Computed values

formula  symmetry  system  method  remark  result
β-Si3N4(0001) with 6.0 NH2 and 6.0 NH per nm²  -  Si atom (in Cl5Si2; bonded to 2 Cl and Si, and to N of the surface) of the adsorbed product of the step N-H* + Si2Cl6 → N-Si(SiCl3)Cl2* + HCl (SiCl3 = trichlorosilyl), coverage 0.67 per nm²  PBEsol ΔSCF on r²SCAN+rVV10 geometries  its lab check passed, but had no case like this; the product may have lower forms  core-level Si 2p3/2 binding energy (from the vacuum level of the adsorbate-free surface, calibrated to one measured line) 106.47 eV; core-level Si 2p3/2 binding-energy shift (relative to the substrate's own line) 1.92 eV
surface reaction CH<sub>3</sub>CH(ads) + O(ads) → CH<sub>3</sub>C(ads) + OH(ads) on Co(0001)  -  -  harmonic transition-state theory on RPBE//rev-vdW-DF2  -  log10 of the forward rate constant in s⁻¹ (200 °C, per site at unit coverages) 2.1; log10 of the forward rate constant in s⁻¹ (300 °C, per site at unit coverages) 4.1; log10 of the forward rate constant in s⁻¹ (400 °C, per site at unit coverages) 5.5; log10 of the backward rate constant in s⁻¹ (300 °C, per site at unit coverages) 1.1
rhombohedral Sb2Te3  R-3m  interstitial B  HSE06 hybrid DFT  an unsure finite-size correction; a charge may not be stable; a lower state may be missing; spin-orbit coupling matters here, and is left out; this method missed its lab check  transition level above valence band (+3/+1) 0.08 eV; transition level below conduction band (+3/+1) 0.35 eV
4-layer WS<sub>2</sub> with AbA BcB AbA BcB stacking  -  sites lettered from the bottom, anions in capitals, doped by two symmetric gates, carriers at 300 K, atoms held fixed, steps are vacuum above minus below, each extrapolated to the plane midway between the outermost atoms  rev-vdW-DF2  the same calculation in r2SCAN+rVV10 missed its lab check  electrostatic potential step with 3×10¹³ electrons per cm² -31.3 mV
amorphous In-Ga-O with In:Ga = 2:1  -  Ga atom (bonded to 4 O; to 5 O without the defect; 2.36 Å from the defect) at an O vacancy (charge +2; the missing O was bonded to 1 In and 2 Ga; nearest metals Ga at 2.3 Å, Ga at 2.4 Å, In at 2.4 Å, Ga at 3.1 Å and Ga at 3.1 Å)  r2SCAN meta-GGA  not checked against measurements; a learned potential made the glass; the structure isn't a minimum in HSE06; includes a lasting rearrangement of the glass; without the cell's charged background, about 0.2 eV higher per unit of positive charge; with the core hole its sign may differ  initial-state Ga 1s binding-energy shift (relative to its element's mean in the defect-free film) 0.48 eV; initial-state Ga 1s binding-energy shift (relative to the same atom without the defect) 0.49 eV
ZrCl<sub>4</sub>(CO)(g) dissociating to ZrCl<sub>4</sub>(g) and CO(g)  -  -  ωB97M-V//ωB97X-D3(BJ)  not checked against measurements  bond dissociation energy at 0 K 0.23 eV
a-InGaZnO<sub>4</sub> (cooling rate 270 K/ps)  -  O atom (neighbours Ga at 1.87 Å (which has 4 O), Ga at 1.94 Å (5 O), Zn at 1.99 Å (6 O), Ga at 2.17 Å (4 O); 2.43 Å from the defect) at interstitial H (charge -1; as H on metal; nearest metals Ga at 1.6 Å, Ga at 2.2 Å, In at 2.2 Å, Ga at 2.8 Å and Zn at 3.0 Å)  LAK ΔSCF on r²SCAN geometries  not checked against measurements; a learned potential made the glass; usually not the lowest form at this charge; without the cell's charged background, about 0.2 eV higher per unit of positive charge  core-level O 1s binding-energy shift (relative to its element's mean in the defect-free film) 0.17 eV
β-Ga2O3  C2/m  interstitial C, net spin 0 μB at charge +4 and 1 μB at charge +3  DD-r²SCAN  one charge is never the lowest (negative U); such values missed their lab check  relaxation energy (charge +4, from the geometry of charge +3) 2.40 eV; Huang Rhys factor (charge +4, from the geometry of charge +3) 52; effective phonon energy (charge +4, along the +4/+3 configuration coordinate) 44 meV; effective phonon energy (charge +3, along the +4/+3 configuration coordinate) 47 meV
α-BeO  -  F<sub>O</sub> center, charge +1, no free-carrier scattering, 1e20 defects/cm³, averaged over directions  r²SCAN + T-matrix and Boltzmann transport  this method missed its lab check on dopants that give free carriers; the defect's scattering is probably a little low  lattice thermal conductivity at 200 K 382 W/(m K); lattice thermal conductivity at 400 K 176 W/(m K); lattice thermal conductivity at 600 K 113 W/(m K)
isolated neutral Sb–Xe atom pair  -  lowest electronic state found, spin-unrestricted  scalar-relativistic r²SCAN  -  net number of unpaired spins (2.4 Å apart) 1; net number of unpaired spins (2.6 Å apart) 1; net number of unpaired spins (2.8 Å apart) 3; net number of unpaired spins (3 Å apart) 3; net number of unpaired spins (3.25 Å apart) 3; net number of unpaired spins (3.5 Å apart) 3
Si(100)-(2×1), with one H on each dimer atom  -  C atom (in C3H6O2; bonded to 3 H and C) of reacted EtCOOH (inserted into a surface Si-Si bond), coverage 0.85 per nm²  r²SCAN ΔSCF on r²SCAN+rVV10 geometries  not checked against measurements; other products may be lower  core-level C 1s binding-energy shift (relative to C bonded to 3 H and C in gaseous EtCOOH) -0.96 eV; initial-state part of the C 1s shift (relative to C bonded to 3 H and C in gaseous EtCOOH) 0.47 eV; final-state (screening) part of the C 1s shift (relative to C bonded to 3 H and C in gaseous EtCOOH) -1.43 eV
ordered inverse spinel Zn<sub>2</sub>SnO<sub>4</sub>  P4<sub>1</sub>22, #91  Gd<sub>Zn</sub> center, on the 4c site with 4 O neighbours at a mean 1.99 Å  HSE06 hybrid DFT  -  distance from the Gd atom to its nearest neighbour, O (charge +1) 2.13 Å; displacement of the Gd atom from the lattice site (charge +1) 0.02 Å